PBE run on AlGa₂As₃ (space group Imm2), (0 1 0) surface, 18.3 Å film finished: ionisation energy = 5.06 eV
HSE06@PBE run on wurtzite cadmium telluride (space group P6₃mc), (10-10) surface, 15.9 Å film finished: ionisation energy = 5.66 eV; vs measured: CdTe (F-43m): ionisation energy = 5.8 eV